First-principles data

PBE gives VIr5Ag2B2 [#127] a net magnetization of 0.00 μB per atom.